MgLiP (P4/nmm) / r2SCAN meta-GGA / density 2.168 g/cm³ / mean distance to the nearest neighbour 2.539 Å / lattice constant a 3.820 Å / lattice constant c 6.529 Å / mean distance from the Li site to its 12 nearest neighbours 2.740 Å
InAuSn (I4/mmm) / MACE-MPA-0 (machine-learned potential) / bulk modulus 55 GPa
W3Ni (Pm-3n) / AM05 (remark: doubtful: it includes the strain energy of another functional's geometry) / formation energy 0.13 eV/atom
Zr3NbIn2C2 (P3m1) / DFT (PBEsol) / volume 17.2 Å³/atom
In3Al3As2Sb4 (P3m1) / HSE06 hybrid DFT / theoretical band gap 0.22 eV
Pd2AgS4 (P2/m) / r2SCAN meta-GGA / volume 19.3 Å³/atom
Cd2SnGeP3As (Pc) / HSE06 hybrid DFT / theoretical band gap 0.00 eV
Li8SnPbO8 (Amm2) / DD-RSH-CAM / theoretical smallest direct gap 5.237 eV
Rb2Na2Cu2SbP (Pm) / r2SCAN meta-GGA / formation energy -0.40 eV/atom
LaHfBiO6 (P312) / HSE06 hybrid DFT / volume 15.0 Å³/atom
β-InSe (P63/mmc) / DFT-LDA / volume 28.4 Å³/atom
Sb2SSe2 (Cc) / DFT (PBEsol) (remark: doubtful) / density 4.995 g/cm³ / lattice constant c 7.327 Å
Rb4HfO4 (I-42m) / DFT (PBEsol) / volume 28.9 Å³/atom
C32H22CuN8O4S4 (P1), P = 4 GPa / AK13 / theoretical band gap 0.44 eV
Ga5InP4Sb2 (Pmm2) / DFT-LDA (remark: doubtful: it includes the strain energy of another functional's geometry) / formation energy -0.24 eV/atom
Re4FeAl5 (P4/mmm) / PET-OMat-S (machine-learned potential) / elastic constant C11 198.4 GPa / elastic constant C12 236.4 GPa / elastic constant C13 177.7 GPa / elastic constant C33 249.6 GPa / elastic constant C44 138.1 GPa
K2LiScBr6 (I4/m), +1.5% isotropic strain within the (001) plane / r2SCAN+rVV10 / theoretical smallest direct gap 3.526 eV
YZrGe (P4/nmm) / r2SCAN meta-GGA / volume 23.2 Å³/atom
Nb2Pd4InGa (Pmmm) / DFT-LDA / theoretical band gap 0.00 eV
CoGe2 (Cmce), uniaxial [100] strain of -1% / r2SCAN meta-GGA / volume 14.0 Å³/atom
Sr2IrNi (R3m) / optB86b-vdW (remark: doubtful: it includes the strain energy of another functional's geometry) / formation energy -0.19 eV/atom
C18H16N2O4 (P-1) / vdW-DF-cx / theoretical smallest direct gap 2.627 eV
Rb2AuBi (Cmcm) / DFT (PBEsol) (remark: without LO-TO splitting) / highest zone-center phonon 151 cm-1
MgO (R3m) / HSE06 hybrid DFT / theoretical band gap 5.25 eV [expt.: MgO (rock-salt, Fm-3m): band gap 7.8 eV (approximate)]